At the r2SCAN+U linear response, Monte Carlo level, orthorhombic Fe$_{2}$O$_{3}$ (ferric oxide) (Pmma, No. 51) (transition: Néel) shows an AFM transition temperature T_N from linear-response J$_{ij}$ of 759 K. In the lab, Fe2O3 (α, hematite, corundum structure, R-3c) shows a Néel temperature of 955 K (Mössbauer spectrometry).